Computed values

We ran r²SCAN on LaAg2Al3 in P6/mmm, hexagonal and found that its shear elastic modulus is 52 GPa and its Young's modulus of elasticity is 131 GPa.

When Ni2B in I4/mcm, tetragonal is calculated with r2SCAN+rVV10, the shear elastic modulus is 117 GPa and the Young's modulus of elasticity is 308 GPa.

When ScInTe3 in R3m, rhombohedral is calculated with r²SCAN, the shear elastic modulus is 12 GPa and the Young's modulus of elasticity is 29 GPa.

When Pb3Mo15Se19 in P21/m, monoclinic is calculated with r²SCAN, the shear elastic modulus is 22 GPa and the Young's modulus of elasticity is 55 GPa.

We ran r²SCAN on Pd3In2P in Cmcm, orthorhombic and found that its shear elastic modulus is 34 GPa and its Young's modulus of elasticity is 94 GPa.

We ran r²SCAN on Ni3In2O8 in C2/m, monoclinic and found that its shear elastic modulus is 68 GPa and its Young's modulus of elasticity is 182 GPa.

We ran r²SCAN on C14 SrMg2 in P63/mmc, hexagonal and found that its shear elastic modulus is 18 GPa and its Young's modulus of elasticity is 44 GPa.

We ran r²SCAN on La2Th2C3 in R-3m, rhombohedral and found that its shear elastic modulus is 18 GPa and its Young's modulus of elasticity is 48 GPa.

When KZr4Te8 in R-3m, rhombohedral is calculated with r2SCAN+rVV10, the shear elastic modulus is 13 GPa and the Young's modulus of elasticity is 31 GPa.

We ran r²SCAN on ZrWN2 in Pnma, orthorhombic and found that its shear elastic modulus is 159 GPa and its Young's modulus of elasticity is 405 GPa.

We ran r²SCAN on BaRhBi in Pnma, orthorhombic and found that its shear elastic modulus is 23 GPa and its Young's modulus of elasticity is 60 GPa.

When Hg2SiO4 in Pnma, orthorhombic is calculated with r²SCAN, the shear elastic modulus is 14 GPa and the Young's modulus of elasticity is 40 GPa.